formula, symmetry, functional, calculated bandgap [eV], experiment
Mg₈Sn₃Se₁₄, "P2/c, monoclinic", DFT-HSE06, 1.02, -
Bi₅As₁₁O₂₃, "P1, triclinic", r²SCAN+rVV10, 2.66, -
MgSeO₃ (magnesium selenite), "C2/c, monoclinic", DFT-HSE06, 5.57, -
GdHfW3(N2)(N3)23, P1, DFT-HSE06, 1.59, -
CsRbBa₃IrTa₃O₁₃, "Cmcm, orthorhombic", DFT-HSE06, 1.77, -
K₁₂Ti₁₂PoS₂₉, "P1, triclinic", r²SCANh, 1.72, -
SrWN2, P63/mmc, DFT-HSE06, 0.32, -
ThHf₂O₆, "P2₁/c, monoclinic", DFT-HSE06, 5.82, -
AsS3, P4132, DFT-HSE06, 3.35, -
Cs₂Zn₃Se₄, "Ibam, orthorhombic", DFT-HSE06, 3.38, -
Mg₂ZnTe₃, "Cc, monoclinic", DFT-HSE06, 2.93, -
LiF (lithium fluoride), "Pnma, orthorhombic", DFT-HSE06, 9.74, LiF (Fm-3m): band gap = 14.2 eV (bulk)
RbAlTh₂Ti₂O₁₀, "P2₁/c, monoclinic", DFT-PBEsol, 3.02, -
CuAu-ordered InAlAs₂, -, DFT-HSE06, 1.46, -
YGaS₂, "R3̄m, rhombohedral", DD-r²SCANH with spin-orbit coupling, 1.79, -
Cu₂CdAl₃PS₅, "P4̄, tetragonal", DFT-r2SCAN, 1.72, -